{"compound": "Zr3Au2N2", "space_group": "P63/mmc", "method": "r2SCAN meta-GGA", "magnetization M [Bohr magnetons per atom]": 0.00}